| Crystal | Symmetry | System | observed | Theory | Remark | Result |
|---|---|---|---|---|---|---|
| HfTeSe | C2/m, no. 12 | at 4 GPa | - | r2SCAN+rVV10 | - | near-Fermi-level density of states (DOS, window half-width ≈ 0.2 eV) 0.100 states/eV per atom |
| ordered WTa0.5Nb0.5C2 | Pmmm, no. 47 | on the lattice of Ti2TaNbC4 | - | HSE | - | near-Fermi-level density of states (DOS, window half-width ≈ 0.2 eV) 0.332 states/eV per atom |
| RhIn2 | Fm-3m, no. 225 | - | - | r²SCAN | - | near-Fermi-level density of states (DOS, window half-width ≈ 0.2 eV) 0.492 states/eV per atom; Fermi-surface average of v_F 8.926 10⁵ m/s |
| La2Pt3Si | Pmm2, no. 25 | - | - | N12 | - | near-Fermi-level density of states (DOS, window half-width ≈ 0.2 eV) 0.543 states/eV per atom |
| Nb2W | I4/mmm, no. 139 | - | - | r2SCAN+SOC | - | near-Fermi-level density of states (DOS, window half-width ≈ 0.2 eV) 0.962 states/eV per atom; Fermi-surface average of v_F 5.212 10⁵ m/s |
| Pd2AgZn6 | P-62m, no. 189 | - | - | rev-vdW-DF2 | - | near-Fermi-level density of states (DOS, window half-width ≈ 0.2 eV) 0.289 states/eV per atom |
| CsCl-type MnRh | - | +2.4% biaxial strain in the (110) plane, other dimensions held | unstrained MnRh (tetragonal CuAu (L1_0) type, P4/mmm): ordered moment 2.3 μB (for Mn, 77 K, neutron diffraction) | HSEsol | - | near-Fermi-level density of states (DOS, window half-width ≈ 0.2 eV) 0.538 states/eV per atom; spin polarization near E_F 19.80 %; maximum local spin moment 4.278 Bohr magnetons; energy relative to the unstrained structure 10.79 meV atom⁻¹; half-trace of the in-plane stress tensor (compression negative) 5.640 GPa |
| NbW4Mo | C2/m | -3% uniaxial strain along [010] | - | WC | - | near-Fermi-level density of states (DOS, window half-width ≈ 0.2 eV) 0.415 states/eV per atom; energy relative to the unstrained structure 14.91 meV atom⁻¹; uniaxial stress σ (positive in tension) -9.805 GPa |
| CoCu4In | F-43m, no. 216 | - | - | DFT-LDA | not the ground state | near-Fermi-level density of states (DOS, window half-width ≈ 0.2 eV) 0.683 states/eV per atom; spin polarization near E_F -36.68 %; maximum local spin moment 0.811 Bohr magnetons |
| Ti3Nb2Zn | Cmmm, no. 65 | on the lattice of Ti3Mo2Zn | - | r²SCAN | - | near-Fermi-level density of states (DOS, window half-width ≈ 0.2 eV) 1.192 states/eV per atom; ħω_p (directional average) 4.766 eV; direction-averaged resistivity scaling figure of merit (ρ_0λ) 7.875 10⁻¹⁶ Ω m² |
| Al4AuCu | I422, no. 97 | - | - | GGA-PBEsol | doubtful | near-Fermi-level density of states (DOS, window half-width ≈ 0.2 eV) 0.362 states/eV per atom |
| nickel monosilicide (NiSi) | Pmmn, no. 59 | - | - | DFT-LDA | - | near-Fermi-level density of states (DOS, window half-width ≈ 0.2 eV) 0.267 states/eV per atom; Fermi-surface average of v_F 5.988 10⁵ m/s |
| MoHfFeAl | P4mm | - | - | WC | - | near-Fermi-level density of states (DOS, window half-width ≈ 0.2 eV) 0.915 states/eV per atom; Fermi-surface average of v_F 2.434 10⁵ m/s; spin polarization near E_F 37.27 %; maximum local spin moment 1.047 Bohr magnetons |
| WC-type molybdenum phosphide | - | +1.6% uniaxial strain along [1-100] | - | r2SCAN+SOC | - | near-Fermi-level density of states (DOS, window half-width ≈ 0.2 eV) 0.393 states/eV per atom; Fermi-surface average of v_F 6.125 10⁵ m/s; energy relative to the unstrained structure 3.309 meV atom⁻¹; uniaxial stress σ (positive in tension) 4.668 GPa |
| HfTiBS | P63mc | - | - | mBEEF | - | near-Fermi-level density of states (DOS, window half-width ≈ 0.2 eV) 0.428 states/eV per atom |
| Nb4Ni | Fmmm, no. 69 | - | - | r2SCAN+rVV10 | - | near-Fermi-level density of states (DOS, window half-width ≈ 0.2 eV) 0.968 states/eV per atom |